DFT results

1. SnHgZnTe3 (P3m1): DFT-HSE06 theoretical smallest direct gap 0.944 eV
2. PtMoSe4 (P-6m2): DFT (LDA) V/N 20 Å^3/atom